formula; system; method; remark; number of contacts per unit area between film Sr and electrode W atoms [per nm²]; length of the shortest contact between strontium in the film and tungsten in the electrode [Å]; mean contact distance d(Sr_film–W_electrode) [Å]
orthorhombic (Pca2_1) Hf0.5Zr0.5O2(001) ferroelectric capacitor with W(110) electrodes at zero bias; 8 cation planes thick, ordered alloy, bcc W strained to fit the film, abrupt single-domain model, polarization counted from cubic fluorite, with Sr in place of all the outermost cations and 1 O removed for each outermost cation at its top interface, polarized toward the top interface, at the interface that the polarization points toward; r2SCAN+rVV10; "not checked against measurements; the film became distorted at an interface; the film reconstructed here"; 22.7; 3.33; 3.73